| compound | case | theory | conduction band minimum below the vacuum level [eV] |
|---|---|---|---|
| gallium nitride (GaN) | thin (110)-oriented layer, around 10 angstroms thick, outermost gallium swapped out for indium | HSE06@PBE | 4.32 |